compound & space group & theory & result \\
\hline
Sr2AuZn4Ga3 & P-4m2 & DFT (r2SCAN) & Au 5d orbital occupancy per atom 9.7; mean energy of the filled gold 5d states measured from the Fermi level -4.81 eV; Zn 3d orbital occupancy per atom 10; mean energy of the filled zinc 3d states measured from the Fermi level -7.48 eV; Ga 4s orbital occupancy per atom 1.6; mean energy of the filled gallium 4s states measured from the Fermi level -6.25 eV \\
CaY2In2 & P4/mbm & DFT (r2SCAN) & Y 4d orbital occupancy per atom 2.0; mean energy of the filled yttrium 4d states measured from the Fermi level -1.44 eV; In 5s orbital occupancy per atom 1.2; mean energy of the filled indium 5s states measured from the Fermi level -5.61 eV; In 5p orbital occupancy per atom 2.7; mean energy of the filled indium 5p states measured from the Fermi level -1.63 eV \\